Simulation summary

DFT-r2SCAN predicts that K3(H2SO4)(HSO4)3 (P1) has a net moment of 0.00 μB per atom. DFT-r2SCAN predicts that SrTa2O3(BO3)2 (R32) has a density of 6.10 g/cm³, an energy above competing phases of 30 meV/atom and a cohesive energy of 7.00 eV/atom. r²SCAN+U gives Cs2PbNiF6 (Fm-3m) a density of 5.97 g/cm³. r²SCAN+D4 gives Zn(IO3)(OH) (Cc) a volume of 13.9 Å³ per atom. DFT-r2SCAN gives CaLuMg2Ni8 (R3m) a density of 7.38 g/cm³, an energy above competing phases of 5 meV/atom, a cohesive energy of 4.17 eV/atom and a states at Fermi level of 0.88 per eV per atom. DFT-r2SCAN predicts that Ta2FeCo3Al2 (P-4m2) has a density of 10.44 g/cm³, an energy above competing phases of 27 meV/atom, a cohesive energy of 5.66 eV/atom and a states at Fermi level of 0.36 per eV per atom. DFT-r2SCAN predicts that Pb4CuO5 (P21/m) has a volume of 20.9 Å³ per atom. DFT-r2SCAN predicts that KCuI3 (C2/m) has an energy of formation of -0.74 eV per atom. r²SCAN+U predicts that TiO2(H) has a density of 3.43 g/cm³ and an energy above competing phases of 65 meV/atom. Experimentally, TiO2 (I4/m) has a density of 3.46 g/cm³ (hollandite TiO2(H)). HSEsol gives BaZnOTe (R3m) a theoretical least direct gap of 2.94 eV, a density of 5.72 g/cm³ and an energy above competing phases of 26 meV/atom. DFT-r2SCAN gives CoBr2 (I-42d) a volume of 30.0 Å³ per atom. the learned potential PET-MAD predicts that Rb4PdSb4 (C2/m) has a height above the crystal of the lowest other structure found, in a learned potential at its own relaxed structures of -9 meV per atom.